Simulation summary

Crystal & Space group & Case & Functional & Result \\
\hline
Pd₂InSb & Pmma & (010)-plane biaxial strain: -1% & DFT (PBE) & longest Sb bond length in the first coordination shell 2.784 Å; strain along the (010) plane normal 1.267 % \\
Ni₂InSb & Pmn2₁ & under uniaxial strain of -4.5% in the [001] direction & DFT (PBEsol) & longest Sb bond length in the first coordination shell 2.672 Å; avg. transverse strain εT 1.776 % \\